HISS+SOC predicts that HfTiN2S (space group I4mm) has a highest zone-centre vibration of the computed cell of 878.8 cm⁻¹.